r²SCAN+rVV10 gives Ga2S3 (01-15) (R-3m, rhombohedral) (remark: perhaps lowered by a distortion) a surface energy per unit area of 0.34 J/m2.

rev-vdW-DF2 gives Ba3InN (Imma) a magnetization M of 0.00 Bohr magnetons per atom.

r²SCAN+U+rVV10 predicts that Cu2CoTeO6 (I212121, orthorhombic) has a magnetization M of 0.00 Bohr magnetons per atom.

r²SCAN+rVV10 gives Ba3In2P4 (C2/c, monoclinic) a ρ_calc of 4.72 g/cm3, an energy above the convex hull of competing phases of -24 meV per atom and a cohesive energy E_c of 3.93 eV atom⁻¹.

r²SCAN+rVV10 predicts that Cs3ErS3 (C2/m, monoclinic) has an atomic volume of 39.2 Å^3/atom.

r²SCAN predicts that MgAg5Al2 (110) (Immm, orthorhombic) has a workfunction of 3.88 eV.

r²SCAN predicts that Ti3Pt2Zn (P-3m1, trigonal) has a ρ_calc of 10.59 g/cm3, an energy above the convex hull of competing phases of 20 meV per atom, a cohesive energy E_c of 5.26 eV atom⁻¹ and a DOS(E_F) of 0.55 per eV per atom.

DFT-LDA gives Sc6C3Se2 (C2/m, monoclinic) a G of 71 GPa and a modulus of elasticity of 173 GPa.

r²SCAN+U predicts that CaNi(CO3)2 (R-3, rhombohedral) has a lowest zone-centre optical mode frequency of 152 cm-1.

HSE predicts that anti-Ruddlesden-Popper Sr4P2O (I4/mmm) has a calculated minimum direct band gap of 1.98 eV.

r²SCAN gives La4Os6O19 (I23, cubic) a G of 66 GPa and a modulus of elasticity of 171 GPa.

r²SCAN, at 300 K with vibrations gives Fe3Ni2 (P4/mmm) a mean atomic volume at T = 300 K (r²SCAN, lattice vibrations included) of 11.48 Å^3/atom.

HSE gives YZr4O9 (P1, triclinic) a birefringence at 193 nm from the HSE06 band structure of 0.100 and a HSE06 refractive index at 193 nm of 2.63.

r²SCAN gives La9Co2In3 (P-3m1, trigonal) an atomic volume of 31.2 Å^3/atom.

r²SCAN+rVV10 predicts that Cd4Te3S (P-4m2) has a G of 14 GPa and a modulus of elasticity of 38 GPa.

HSE gives orthorhombic CaZrO3 (Pnma) a calculated bandgap energy of 5.68 eV.